Crystal; Symmetry; Case; Method; Remark; Result; experimental value
trigonal YAgAl; P31m; -; DFT-LDA; -; density of electronic states g(E) within roughly 0.4 eV on either side of the Fermi level 0.600 states/eV per atom; -
rhombohedral LaPd4ZnAl2; R-3m; -; vdW-DF-C09; -; density of electronic states g(E) within roughly 0.4 eV on either side of the Fermi level 0.470 states/eV per atom; -
monoclinic YScIn2N4; P2_1/m; strontium substitutional on yttrium, 1 in 4; hybrid DFT (HSE06); -; substitutional energy 4.43 eV; -
cubic Ca8ZnCd3Si4; Pm-3m; -; DFT (r2SCAN); -; mean atomic volume 24.6 Å^3/atom; -
Li3UO4; I4/mmm; neutral U vacancy, 40-atom cell; PBEsol+SOC; -; "total spin moment m_s of the cell 0.987 μB; maximum local spin moment 0.324 μB; max. abs. orbital moment on a single atom 0.002 μB"; -
CoCu2Al4; -; (100)-oriented slab, about 12 Å thick (on the ordered crystal's own axes); DFT (r2SCAN); -; workfunction 4.19 eV; -
LaCoAl; P21/c; (100) surface, 9.4 Å film; HSE12; -; computed VBM–CBM gap 0.00 eV; -
wurtz-stannite AgCd2GaSe4; -; neutral silver vacancy defect, 32-atom cell, from the pure elements; DFT (PBEsol); -; defect formation enthalpy ΔH_f 0.98 eV; -
orthorhombic In3AlP2Sb2; Fmm2; neutral antimony self-interstitial, 32-atom cell, from the pure elements; optB88-vdW; doubtful: it includes the strain energy of another functional's geometry; defect formation enthalpy ΔH_f 3.27 eV; -
CsRbMgMnF6; Pmmm; -; PBEsol+U; -; conduction-band effective mass 0.44 m0; -
orthorhombic Sc3MnC3; Cmcm; -; DFT (r2SCAN); -; mean atomic volume 13.1 Å^3/atom; -
rhombohedral Cd3HgZn3Te7; R3m; -; DFT (r2SCAN); -; "lattice parameter a 4.497 Å; cell parameter along the c axis 77.60 Å"; -
rock-salt YSe; Fm-3m; -; DFT (r2SCAN); -; "lattice parameter a 5.759 Å; density 5.837 g/cc; avg. NN distance r_NN 2.880 Å; closest atom–atom distance 2.880 Å"; a = 5.711 Å (NaCl type, 298 K)
monoclinic IrInO4; P2_1/c; chlorine substitutional on oxygen (next to 2 In and 1 Ir), 1 in 16; MS-PBEl; -; density of electronic states g(E) within roughly 0.4 eV on either side of the Fermi level 0.455 states/eV per atom; -
Ba6PN2; C2/m; (010) surface, 6.2 Å film; DFT (PBEsol); -; workfunction 2.42 eV; -
monoclinic ZrSnS2Se2; C2/m; chlorine substitutional on selenium (next to 1 Sn and 2 Zr), 1 in 8; HSE06+D3(BJ); -; substitutional energy -1.25 eV; -